First-principles data

HfSiO<sub>4</sub> in I4<sub>1</sub>/amd, tetragonal, vacancy on the O sublattice complexed with a substitutional Ti impurity at the Hf site (VO–TiHf), charge -2, spin 1, about Cs symmetry, nucleus: Hf with 7 O at 2.07 to 2.27 Å, 3.28 Å from the atom with the most spin by PBEsol on HSE06 geometries -> site spin magnetisation (Voronoi-cell integration) 0.105 electrons
amorphous In-Ga-Zn oxide (In:Ga:Zn = 3:1:1), In atom (bonded to 6 O; 3.93 Å from the defect) at an O vacancy holding one H (charge -1; as H on metal; the missing O was bonded to 2 In and 2 Zn; nearest metals Zn at 1.9 Å, In at 2.2 Å, In at 2.3 Å, Zn at 2.3 Å and Zn at 3.0 Å) by r2SCAN meta-GGA (remark: such values missed their lab check, which had only other elements; a learned potential made the glass; it may ionize in a larger cell; metals trap two of the electrons, and in HSE06 such forms are almost never as stable as charge +1; the sign means little, as η is near 1) -> ¹¹⁵In nuclear quadrupole coupling constant (C_Q) 141 MHz, EFG asymmetry parameter η 0.93
GaN(10-10) whose top Ga and N atoms carry one OH and one H respectively, after F has displaced 1.0 OH per nm², 0.99 nm² surface cell by HSE06//r2SCAN+rVV10 -> valence band edge of the top half of the slab, referenced to the vacuum level -7.33 eV, local LUMO energy in the slab's upper half (vacuum level as zero) -3.50 eV
hydroxyl-terminated α-Al<sub>2</sub>O<sub>3</sub>(0001) (15.3 μ-OH/nm²), band of the Al-O stretch of OH bonded to two Al (3 modes per cell) at the reacting site after the step O-H* + HfCl4 → O-HfCl3* + HCl, cell area 1.4 nm² by r2SCAN+rVV10 (remark: such values missed their lab check in r2SCAN+rVV10; the product may have lower forms; less sure, as it couples to atoms that were held) -> harmonic vibrational frequency of the band's lowest mode 690 cm-1, highest harmonic frequency in the band 710 cm-1, ν̃_harm (E ⊥ surface) 704 cm-1, IR frequency in the harmonic approximation, with the E-field along the surface 699 cm-1
amorphous oxide with a metal composition of In:Ga:Zn = 2:3:1, O atom (neighbours Zn at 1.97 Å (which has 5 O), Ga at 1.98 Å (5 O), In at 2.24 Å (5 O), In at 2.41 Å (5 O)), non-defective cell, melt-quench realization 4 by r2SCAN ΔSCF (remark: not checked against measurements; a learned potential made the glass) -> O 1s core-level shift (CLS) from the mean O binding energy in the pristine film -0.62 eV
cubic La<sub>2</sub>O<sub>3</sub> in Ia-3, cubic, substitutional Ta impurity at the La site (TaLa), Wyckoff position 24d, coordinated by 6 O at an average distance of 2.45 Å by r2SCAN meta-GGA -> Q<sub>Bader</sub>(Ta), q = +2 2.97 e
aqueous oxidation of the Si-B bond of SiH2(OH)-BH3⁻ (a cluster model of boron-doped silicon) by H2O2, 3 additional explicit waters, etchant concentration 1 mol L⁻¹, via a stepwise oxidation mechanism, not the lowest route located by ωB97M-V/C-PCM//B3LYP-D4 (remark: this method missed its lab check) -> Δ‡G at 25 °C (greatest increase from the reactants or any preceding local minimum) 146.1 kJ/mol
AlEt3 adsorbed on Ge(100)-(2×1), with one OH and one H on each dimer, and every OH on the same side of the row, coverage 0.78 per nm², reacted: split into AlC4H11O (with OH from the surface, on O) and C2H5 (on Ge), 1 Al-C bond opened by HSE06-D3//r2SCAN+rVV10 (remark: not checked against measurements; counts from the monomer, though the vapour can be largely dimers; other products may be lower) -> adsorption energy with surface reaction, referenced to the gas-phase molecule (exothermic negative) -2.91 eV
substitutional Zn at the Si site 3.4 Å below the Si/Ti-terminated TiSi(210) surface, a > c > b by r2SCAN+rVV10 on rescaled rev-vdW-DF2 geometries (remark: the same calculation in rev-vdW-DF2 missed its lab check on pure metals) -> E<sub>sub</sub> (Zn replacing Si, solid Zn and Si as references) 1.27 eV, segregation energy E<sub>seg</sub> with respect to the same type of site at a depth of 5.0 Å (negative if this site is favoured) 0.09 eV
bare Pt(111), reaction GaMe3 → GaMe2* + Me* (dissociative adsorption), 1.07 nm² cell by RPBE//r2SCAN+rVV10 (remark: not checked against measurements; its electronic state is in doubt) -> reaction energy ΔE, separated reactants → product -1.00 eV
a-InGaZnO<sub>4</sub> surface at a coverage of 6.9 OH/nm², band of the Ga-O stretch of O bonded to two Ga and two Zn (one mode per cell) at the reacting site before the step O-H* + O-ZnEt* → (O)2Zn* + C2H6 (earlier: ZnEt2 binds at O-H and loses Et as C2H6), cell area 1.2 nm² by rev-vdW-DF2 (remark: one small patch, and a learned potential made the glass) -> average bond length for the stretching mode 1.949 angstrom
the aqueous conversion of [AsO(C6H4O2)]⁻ (trigonal pyramidal, singlet, ligand bound by 2 phenolic O) to [AsO(C6H5O2)(OH)]⁻ (trigonal pyramidal, singlet, ligand bound by 1 phenolic O, protonated at phenolic O), balanced by liquid water; ligand, in any protonation state: catecholate by r2SCAN-D4/SMD//B3LYP-D4 with no outer waters (remark: not checked against measurements) -> standard Gibbs free energy change at 25 °C 13.5 kJ/mol
amorphous oxide of In and Zn in the atomic ratio 1:1, Zn atom (neighbours O at 1.96, 1.99, 1.99 and 2.08 Å; nearest metal Zn at 2.94 Å; 2.26 Å from the defect) at an O vacancy (charge +2; the missing O was bonded to 2 In and 2 Zn; nearest metals In at 2.2 Å, Zn at 2.3 Å, Zn at 2.5 Å, In at 2.7 Å and Zn at 2.9 Å) by HSE06 ΔSCF on r2SCAN geometries (remark: not checked against measurements; a learned potential made the glass; includes a lasting rearrangement of the glass; without the cell's charged background, about 0.2 eV higher per unit of positive charge) -> Zn 2p core-level shift (CLS) from the mean Zn binding energy in the pristine film 0.39 eV
SiO<sub>2</sub> in P4<sub>1</sub>2<sub>1</sub>2, tetragonal, low-cristobalite structure, sheared along [100] on the (010) plane, other five stress components relaxed by r2SCAN meta-GGA (remark: on a k-mesh that may miss the band edges) -> calculated E<sub>gap</sub> (shear strain = 0%) 6.36 eV, calculated E<sub>gap</sub> (shear strain = 1.4%) 6.36 eV, calculated E<sub>gap</sub> (shear strain = 3.5%) 6.35 eV, calculated E<sub>gap</sub> (shear strain = 7%) 6.33 eV, calculated E<sub>gap</sub> (shear strain = 10.5%) 6.30 eV, calculated E<sub>gap</sub> (shear strain = 14%) 6.25 eV
aqueous cleavage of the Ge-H bond of Ge(GeH3)3-H (a cluster model of germanium) by F⁻ with NH4⁺, 3 additional explicit water molecules, 1 M preassociated etchant, direct pathway without adduct formation by B3LYP-D4/C-PCM (remark: this method missed its lab check; ωB97M-V's barriers for Ge and SiGe are far above those from measured etch rates) -> ΔG at 25 °C from the lower to the upper of the two points defining the ωB97M-V barrier 148.1 kJ/mol
an O vacancy near the interface of SiO2 on Si(110), 3.4 Å into the amorphous SiO2 from interface 2, at a site bonded to 2 Si by HSE06 hybrid DFT (remark: one site in one model; shallow levels aren't counted) -> stable charge state throughout the Si band gap 0.00 e
CH3C(CH2)CH3 adsorbed on Ni(111) by rev-vdW-DF2 -> shortest interfacial C–Ni bond, adsorbate C to surface Ni 2.02 angstrom, longest C–C bond in the adsorbed species 1.51 angstrom
Ga<sub>3</sub>AlP<sub>4</sub> in P-43m, cubic, substitutional Ir impurity at the Al site (IrAl), chemically ordered alloy by HSE06 hybrid DFT -> nearest-neighbour distance d<sub>NN</sub> of Ir (neighbour: P), charge +2 2.26 angstrom, off-center distance of the Ir dopant, charge state +2 0.01 angstrom, nearest-neighbour distance d<sub>NN</sub> of Ir (neighbour: P), charge +1 2.27 angstrom, off-center distance of the Ir dopant, charge state +1 0.10 angstrom, nearest-neighbour distance d<sub>NN</sub> of Ir (neighbour: P), charge 0 2.28 angstrom, off-center distance of the Ir dopant, charge state 0 0.26 angstrom
Si(111) slab with I surface coverage of 3.9 atoms per square nanometre, built from the bare (2×2) surface with adatoms and rest atoms, reaction 1/2 I2(g) → I(surface), 1.53 nm² surface cell by RPBE//r2SCAN+rVV10 (remark: r2SCAN+rVV10 missed its lab check on metals; a rebuilt layer, which a real surface needn't reach) -> mean ΔE<sub>rxn</sub> from zero up to this coverage -1.58 eV, mean energy change of the reaction on going from 2.6 nm⁻² to this coverage -1.60 eV
fluorine-terminated bixbyite-type Y<sub>2</sub>O<sub>3</sub>(111) with a F surface density of 3.1 nm⁻², reaction Y(OCH3)* + F* + CH3OH(g) → Y(OCH3)2* + HF(g) at a top Y atom (originally bonded to 3 O and 3 F), 1.94 nm² surface cell by RPBE//r2SCAN+rVV10 (remark: not checked against measurements) -> ΔE of ligand uptake 0.79 eV
clean Ir(111), band of the antisymmetric Si-C stretch of CH3 bonded to Si (mixed with the rock of CH3 bonded to Si; 2 modes per cell) at the reacting site after the step SiHMe3 → SiMe3* + H*, cell area 1.0 nm² by r2SCAN+rVV10 (remark: not checked against measurements; the product may have lower forms) -> surface-normal component of the infrared intensity per cell 0.0 km/mol
AlH<sub>2</sub>(CH<sub>3</sub>)* → AlH<sub>2</sub>* + CH<sub>3</sub>* on Al/Ru-terminated RuAl(110) by harmonic transition-state theory on rev-vdW-DF2 (remark: this method missed its lab check on barriers; the barrier may be far too high, as the path may not begin at the reactant's lowest pose; no saddle, as the path falls straight to the products) -> log10 k<sub>b</sub> (s⁻¹ per site, unit coverages) at 300 °C 9.1, log10 of the reactive uptake coefficient per gas-surface collision at T = 300 °C 0.0
clean Au(111), ordered monolayer of the sulfonic acid C6H6O3S (R-SO3H → RSO3* + ½ H2, R = phenyl), packing density 3.43 molecules/nm², 1 per supercell by rev-vdW-DF2 (remark: this kind of calculation missed its lab check; without the herringbone reconstruction) -> SAM thickness (uncoated surface's top atom to molecules' top atom, H atoms excluded) 7.2 angstrom
a Ge dangling bond (backed by two Si and one Ge) near the interface of SiO2 on relaxed Si0.5Ge0.5(001), 1.4 Å into the Si0.5Ge0.5 from interface 1, total charge 0, reaction: Ge-H + H2O → Ge-OH + H2 by r2SCAN meta-GGA (remark: one path at one site in one model; only H's modes are counted, with one too many at the saddle; not checked against measurements) -> forward-barrier shift from zero-point motion with hydrogen -0.148 eV, change in forward barrier height due to zero-point energy, deuterated -0.104 eV, zero-point vibrational energy correction to the reverse activation barrier, ordinary hydrogen (¹H) -0.006 eV, zero-point correction to the reverse barrier with deuterium -0.004 eV, ΔE<sub>ZPE</sub> (reaction, H) -0.142 eV, ΔZPE of reaction for D -0.100 eV